| Formula | Symmetry | Theory | AFQMC cohesive energy per unit volume [eV/Å³] |
|---|---|---|---|
| BeZnSi2P4 | I-4, No. 82 | derived from r2SCAN and from AFQMC on cohesion (with the RPA's size correction) | 0.224 |